With transition-state theory on rev-vdW-DF2//r2SCAN+rVV10, we obtain for the reaction HfCp(NMe2)3 → Hf(C5H5)(NMe2)2* + NMe2* (HfCp(NMe2)3 = (cyclopentadienyl)tris(dimethylamido)hafnium) at a full inhibitor layer of 1-hexyne (bound by BuCCH → C6H9* + ½ H2; 6.3 per nm²), less one molecule per cell, on Ru (0001), bare (1.57 nm² cell, gas at 10 Pa) (remark: not checked against measurements; a structure isn't fully relaxed; a surface atom is drawn up, over an unknown barrier; from a constrained structure, not a true saddle; the final products' energy is unknown; with estimated vibrations) a log10 of the net turnover frequency in s⁻¹ at 150 °C, neglecting competing reactions of -85.5, a log10 of the net turnover frequency in s⁻¹ at 250 °C, neglecting competing reactions of -70.5 and a log10 of the net turnover frequency in s⁻¹ at 350 °C, neglecting competing reactions of -60.3.
Calculations on the reaction O-[C3H9Si]* + HfI4 → O-HfI3* + [C3H9Si]I at a full inhibitor layer of (dimethylamino)trimethylsilane (bound by SiMe3(NMe2) + H* → SiC3H9* + C2H7N; 2.8 per nm²), less one molecule per cell, on non-crystalline SiO₂ with 4.1 surface OH groups per square nanometer (1.45 nm² cell, gas at 10 Pa) with transition-state theory on HSE06-D3(BJ)//r2SCAN+rVV10 (remark: not checked against measurements; an unconfirmed saddle; one patch of a glass that a learned potential made; the slab has a lower form; with estimated vibrations) yield a log10 of the net turnover frequency in s⁻¹ at 150 °C, neglecting competing reactions of -16.5, a log10 of the net turnover frequency in s⁻¹ at 250 °C, neglecting competing reactions of -13.6 and a log10 of the net turnover frequency in s⁻¹ at 350 °C, neglecting competing reactions of -11.6.
Calculations on the reaction [C2H3O2]* + HfCpCl3 → Cl* + [C2H3O2]Hf(C5H5)Cl2 (HfCpCl3 = trichloro(cyclopentadienyl)hafnium) at a full inhibitor layer of acetic acid (bound by AcOH + NH2* → C2H3O2* + NH3; 4.3 per nm²) on a-Si₃N₄ with 4.3 NH₂/nm² and 4.3 NH/nm² (1.16 nm² cell, gas at 10 Pa) with transition-state theory on rev-vdW-DF2//r2SCAN+rVV10 (remark: not checked against measurements; from a constrained structure, not a true saddle; its edge-sharing tetrahedra may be unusually reactive; one patch of a glass that a learned potential made; the slab has a lower form; the true top may be higher; with estimated vibrations) yield a log10 of the net turnover frequency in s⁻¹ at 150 °C, neglecting competing reactions of -10.0, a log10 of the net turnover frequency in s⁻¹ at 250 °C, neglecting competing reactions of -8.8 and a log10 of the net turnover frequency in s⁻¹ at 350 °C, neglecting competing reactions of -7.9.
Calculations on the reaction O-H* + AlMe2(OiPr) → O-AlMe2* + iPrOH (AlMe2(OiPr) = isopropoxodimethylaluminium) at a full inhibitor layer of bis(dimethylamino)dimethylsilane (bound by SiMe2(NMe2)2 + H* → SiC4H12N* + C2H7N; 1.8 per nm²) on non-crystalline Al₂O₃ with 7.2 surface OH groups per square nanometer (1.11 nm² cell, gas at 10 Pa) with transition-state theory on HSE06-D3(BJ)//r2SCAN+rVV10 (remark: not checked against measurements; one patch of a glass that a learned potential made; the slab has a lower form; with estimated vibrations) yield a log10 of the net turnover frequency in s⁻¹ at 150 °C, neglecting competing reactions of -3.3, a log10 of the net turnover frequency in s⁻¹ at 250 °C, neglecting competing reactions of 0.1 and a log10 of the net turnover frequency in s⁻¹ at 350 °C, neglecting competing reactions of 0.7.
With transition-state theory on rev-vdW-DF2//r2SCAN+rVV10, we obtain for the reaction O-H* + Ru(EtCp)(dmpd) → O-Ru(EtCp)* + Hdmpd (Ru(EtCp)(dmpd) = (2,4-dimethylpentadienyl)(ethylcyclopentadienyl)ruthenium) on amorphous TiO2 with 4.1 OH per nm² (1.46 nm² cell, gas at 10 Pa) (remark: this method missed its lab check on sticking probabilities; a lower path may exist; one patch of a glass that a learned potential made; the product can fall back, so it assumes a further step that takes 1 s) a log10 of the net turnover frequency in s⁻¹ at 150 °C, neglecting competing reactions of -2.9, a log10 of the net turnover frequency in s⁻¹ at 250 °C, neglecting competing reactions of -1.3, a log10 of the net turnover frequency in s⁻¹ at 350 °C, neglecting competing reactions of -0.4 and a log10 of the net turnover frequency in s⁻¹ at 450 °C, neglecting competing reactions of 0.0.
Calculations on the reaction PhSH → SPh* + H* (by S-H scission, on the surface's metal atoms; PhSH = benzenethiol) on pristine (100) surface of TiN (1.16 nm² cell, gas at 10 Pa) with transition-state theory on optB88-vdW//r2SCAN+rVV10 (remark: r2SCAN+rVV10 missed its lab check on sticking probabilities; a structure isn't fully relaxed; assumes that the H is carried off; with estimated vibrations) yield a log10 of the net turnover frequency in s⁻¹ at 150 °C, neglecting competing reactions of 4.4, a log10 of the net turnover frequency in s⁻¹ at 250 °C, neglecting competing reactions of 4.3, a log10 of the net turnover frequency in s⁻¹ at 350 °C, neglecting competing reactions of 4.3 and a log10 of the net turnover frequency in s⁻¹ at 450 °C, neglecting competing reactions of 4.2.
Calculations on the reaction MoF6 → MoF5* + F* on bare cubic TaN(100), distorted (1.54 nm² cell, gas at 10 Pa) with transition-state theory on r2SCAN+rVV10 (remark: this method missed its lab check on sticking probabilities; a lower path may exist; a structure isn't fully relaxed; its electronic state is in doubt; the ideal slab's distortion is peculiar to this cell) yield a log10 of the net turnover frequency in s⁻¹ at 150 °C, neglecting competing reactions of 4.2, a log10 of the net turnover frequency in s⁻¹ at 250 °C, neglecting competing reactions of 4.2, a log10 of the net turnover frequency in s⁻¹ at 350 °C, neglecting competing reactions of 4.2 and a log10 of the net turnover frequency in s⁻¹ at 450 °C, neglecting competing reactions of 4.1.
With transition-state theory on HSE06-D3(BJ)//r2SCAN+rVV10, we obtain for the reaction Ru(tmm)(CO)3 → Ru(tmm)(CO)2* + CO (Ru(tmm)(CO)3 = tricarbonyl(trimethylenemethane)ruthenium) at a full inhibitor layer of (dimethylamino)trimethylsilane (bound by SiMe3(NMe2) + H* → SiC3H9* + C2H7N; 2.8 per nm²) on OH-covered Cu₂O(100) (5.6 bridging OH per nm²), a model for native Cu oxide (1.43 nm² cell, gas at 10 Pa) (remark: not checked against measurements; from a constrained structure, not a true saddle; the final products' energy is unknown; with estimated vibrations) a log10 of the net turnover frequency in s⁻¹ at 150 °C, neglecting competing reactions of -43.0, a log10 of the net turnover frequency in s⁻¹ at 250 °C, neglecting competing reactions of -35.0 and a log10 of the net turnover frequency in s⁻¹ at 350 °C, neglecting competing reactions of -29.6.
With transition-state theory on optB88-vdW//r2SCAN+rVV10, we obtain for the reaction [C2H3O2]* + MoCp2H2 → H* + [C2H3O2]MoH(C5H5)2* (MoCp2H2 = bis(cyclopentadienyl)dihydridomolybdenum) at a full inhibitor layer of acetic acid (bound by AcOH → C2H3O2* + ½ H2; 7.4 per nm²) on W (110), bare (1.48 nm² cell, gas at 10 Pa) (remark: not checked against measurements; from a constrained structure, not a true saddle; the final products' energy is unknown; with estimated vibrations) a log10 of the net turnover frequency in s⁻¹ at 150 °C, neglecting competing reactions of -100.6, a log10 of the net turnover frequency in s⁻¹ at 250 °C, neglecting competing reactions of -81.5 and a log10 of the net turnover frequency in s⁻¹ at 350 °C, neglecting competing reactions of -68.6.
Calculations on the reaction [C5H13O2Si]* + Hf(NMe2)4 → NMe2* + [C5H13O2Si]Hf(NMe2)3* (Hf(NMe2)4 = tetrakis(dimethylamido)hafnium) at a full inhibitor layer of trimethoxy(propyl)silane (bound by Si(nPr)(OMe)3 + H* → SiC5H13O2* + CH4O; 2.3 per nm²) on hydroxylated monoclinic ZrO2(-111), with 4.5 bridging OH per nm² (1.33 nm² cell, gas at 10 Pa) with transition-state theory on r2SCAN+rVV10 (remark: not checked against measurements; from a constrained structure, not a true saddle; the final products' energy is unknown; with estimated vibrations) yield a log10 of the net turnover frequency in s⁻¹ at 150 °C, neglecting competing reactions of -46.9, a log10 of the net turnover frequency in s⁻¹ at 250 °C, neglecting competing reactions of -39.5 and a log10 of the net turnover frequency in s⁻¹ at 350 °C, neglecting competing reactions of -34.4.
With transition-state theory on optB88-vdW//r2SCAN+rVV10, we obtain for the reaction MoO2Cl2 → MoO2Cl* + Cl* at a full inhibitor layer of acetylacetone (enol) (bound by Hacac → C5H7O2* + ½ H2; 2.4 per nm²), less one molecule per cell, on Pt (111), bare (1.67 nm² cell, gas at 10 Pa) (remark: not checked against measurements; the product can fall back, so it assumes a further step that takes 1 s; with estimated vibrations) a log10 of the net turnover frequency in s⁻¹ at 250 °C, neglecting competing reactions of 0.1, a log10 of the net turnover frequency in s⁻¹ at 400 °C, neglecting competing reactions of -1.7 and a log10 of the net turnover frequency in s⁻¹ at 550 °C, neglecting competing reactions of -3.7.
With transition-state theory on HSE06-D3(BJ)//r2SCAN+rVV10, we obtain for the reaction O-H* + Hf(MeCp)2Me(OMe) → O-Hf(MeCp)2(OMe)* + CH4 (Hf(MeCp)2Me(OMe) = methoxo(methyl)bis(methylcyclopentadienyl)hafnium) at a full inhibitor layer of acetylacetone (enol) (bound by Hacac + OH* → C5H7O2* + H2O; 3.3 per nm²), less one molecule per cell, on non-crystalline HfO₂ with 6.7 surface OH groups per square nanometer (1.19 nm² cell, gas at 10 Pa) (remark: not checked against measurements; an unconfirmed saddle; one patch of a glass that a learned potential made; the separated products may be too high; with estimated vibrations) a log10 of the net turnover frequency in s⁻¹ at 150 °C, neglecting competing reactions of -18.1, a log10 of the net turnover frequency in s⁻¹ at 250 °C, neglecting competing reactions of -15.6 and a log10 of the net turnover frequency in s⁻¹ at 350 °C, neglecting competing reactions of -13.9.
Calculations on the reaction PH3 → PH2* + H* on Ge(100)-(2×1), with one H on each dimer atom (1.28 nm² cell, gas at 10 Pa) with transition-state theory on HSE06-D3(BJ)//r2SCAN+rVV10 (remark: r2SCAN+rVV10 missed its lab check on sticking probabilities; the product can fall back, so it assumes a further step that takes 1 s) yield a log10 of the net turnover frequency in s⁻¹ at 150 °C, neglecting competing reactions of -11.7, a log10 of the net turnover frequency in s⁻¹ at 250 °C, neglecting competing reactions of -9.6, a log10 of the net turnover frequency in s⁻¹ at 350 °C, neglecting competing reactions of -9.8 and a log10 of the net turnover frequency in s⁻¹ at 450 °C, neglecting competing reactions of -10.0.
With transition-state theory on rev-vdW-DF2//r2SCAN+rVV10, we obtain for the reaction PCl3 → PCl2* + Cl* (opening one of the surface's Si-Ge bonds) on Si₀.₅Ge₀.₅(100)-(2×1) slab with one Cl adsorbed on each atom of the surface dimers (1.22 nm² cell, gas at 10 Pa) (remark: this method missed its lab check on sticking probabilities; one random arrangement of the alloy; the product can fall back, so it assumes a further step that takes 1 s) a log10 of the net turnover frequency in s⁻¹ at 150 °C, neglecting competing reactions of -21.9, a log10 of the net turnover frequency in s⁻¹ at 250 °C, neglecting competing reactions of -20.2, a log10 of the net turnover frequency in s⁻¹ at 350 °C, neglecting competing reactions of -19.0 and a log10 of the net turnover frequency in s⁻¹ at 450 °C, neglecting competing reactions of -18.2.
With transition-state theory on r2SCAN+rVV10, we obtain for the reaction Hf(OiPr)4 → C12H27HfO4* + H* (by C-H scission; Hf(OiPr)4 = tetraisopropoxohafnium) on bare C54 TiSi₂(001) surface (1.57 nm² cell, gas at 10 Pa) (remark: this method missed its lab check on sticking probabilities; assumes that the H is carried off; includes a rearrangement of the surface; the slab has a lower form; with estimated vibrations) a log10 of the net turnover frequency in s⁻¹ at 150 °C, neglecting competing reactions of 0.9, a log10 of the net turnover frequency in s⁻¹ at 250 °C, neglecting competing reactions of 3.0, a log10 of the net turnover frequency in s⁻¹ at 350 °C, neglecting competing reactions of 3.9 and a log10 of the net turnover frequency in s⁻¹ at 450 °C, neglecting competing reactions of 4.0.